First-principles data

compound  space group  case  theory  computed maximum bandgap in the neighbourhood of the Fermi energy [eV]  computed electronic gap between occupied and empty levels [eV]
rhombohedral MgB₂TiO₆  R3̄  neutral missing boron atom (VB), 40-atom supercell  DFT (PBEsol)  2.536  0.000